- CrCuP2Te6 (C2): HSE06 theoretical minimum direct band gap 0.95 eV
- Sn3Zr12NiO32 (I-42m): HSE06 theoretical VBM–CBM gap 1.60 eV